compound & symmetry & case & method & E$_{form}$ [eV/atom] \\
\hline
Ni2MnO4 & Imma & - & r²SCAN+U & -1.48 \\
Mn$_{2}$FeSi & P4/nmm, tetragonal & - & r²SCAN & -0.25 \\
YCo$_{2}$Ga & Pmma, orthorhombic & - & r²SCAN & -0.34 \\
Li2HfSe2S & Immm & - & HSE & -1.52 \\
BaAu$_{2}$O$_{2}$ & I4$_{1}$/amd, tetragonal & - & r²SCAN+rVV10 & -1.28 \\
Hf$_{6}$Re & P6$_{3}$/mmc, hexagonal & - & r²SCAN & -0.01 \\
NaLuW$_{2}$O$_{8}$ & I$\bar{4}$m2, tetragonal & - & r²SCAN & -2.65 \\
Ta$_{11}$Re$_{2}$Os$_{3}$Se$_{2}$ & P4mm, tetragonal & - & r²SCAN+rVV10 & -0.40 \\
Sr$_{2}$MnP$_{2}$ & P4/nmm, tetragonal & - & r²SCAN & -1.05 \\
LaSbTe & Pnma, orthorhombic & - & r²SCAN+rVV10 & -1.50 \\
SrIrZn$_{4}$ & Cmcm, orthorhombic & spin polarisation off & r²SCAN & -0.28 \\
Cs2KLaF6 & Fm-3m & - & r²SCAN & -3.52 \\